When a neutral Pt vacancy (site 1 of 2) in MoVPt2Se8 (P2) (24-atom cell, from the pure elements) is calculated with r²SCAN+rVV10, the defect formation energy is 2.4 eV.